Computed values

Within optB88-vdW//PBE0-D3(BJ), the gas-phase reaction Al(C2H5)2(EtCp) → Al(cyclo[C(CH2CH2)CHCHCHCH])(C2H5) + C2H6 (remark: the same calculation in ωB97M-V missed its lab check on main-group barriers) is found to have an activation enthalpy at 298 K (one step) of 181.5 kJ/mol.
the gas-phase reaction Rh(EtCp)(C2H4)2 + NH3 → Rh(NH2)(C2H4)2 + EtCpH was studied in PBE0-D3(BJ) (remark: not checked against measurements; the saddle lies below the separated products; the barrier from the reactants' complex may be much higher), where its activation enthalpy at 298 K (one step, from separated reactants) equals 156.3 kJ/mol and its activation entropy at 298 K and 1 bar (one step, from separated reactants) equals -155 J/(mol K).
Within CCSD(T)//PBE0-D3(BJ), the gas-phase reaction Hf(MeCp)2Me(OMe) + H2O → Hf(MeCp)Me(OH)(OMe) + MeCpH (remark: not checked against measurements; the barrier from the reactants' complex may be much higher) is found to have an activation enthalpy at 298 K (one step, from separated reactants) of 83.9 kJ/mol.
Within CCSD(T)//PBE0-D3(BJ), the gas-phase reaction CH3CH(OH)CH2NCH2 → CH2CHCH2NCH2 + H2O (remark: the same calculation in ωB97M-V missed its lab check on main-group barriers) is found to have an activation enthalpy at 298 K (one step) of 278.1 kJ/mol.
Within r²SCAN-D4//PBE0-D3(BJ), the gas-phase reaction AlMe2(NHiPr) → AlHMe2 + HN=CMe2 (remark: not checked against measurements; the saddle lies below the separated products) is found to have an activation enthalpy at 298 K (one step) of 116.6 kJ/mol.
Within ωB97M-V//PBE0-D3(BJ), the gas-phase reaction BF3 + NH3 → BF2(NH2) + HF (remark: not checked against measurements; the barrier from the reactants' complex may be much higher) is found to have an activation enthalpy at 298 K (one step, from separated reactants) of 58.0 kJ/mol, a Gibbs energy of activation at 298 K and 1 bar (one step, from separated reactants) of 101 kJ/mol, a Gibbs energy of activation at 500 K and 1 bar (one step, from separated reactants) of 131 kJ/mol and a Gibbs energy of activation at 700 K and 1 bar (one step, from separated reactants) of 160 kJ/mol.
Within r²SCAN-D4//ωB97X-D3(BJ), the gas-phase reaction MoF6 + cyclo[NHSiH2NHSiH2] → Mo(cyclo[NSiH2NHSiH2])F5 + HF (second reactant: a molecular model of a silazane ring of two Si; surface modeled: silicon nitride) (remark: not checked against measurements; a structure keeps a stray imaginary mode) is found to have an activation enthalpy at 298 K (from separated reactants, singlet path) of 53.9 kJ/mol.
Within CCSD(T)//PBE0-D3(BJ), the gas-phase reaction Ti(nPr)(OMe)3 → TiH(OMe)3 + propene (remark: not checked against measurements) is found to have an activation enthalpy at 298 K (one step) of 141.9 kJ/mol.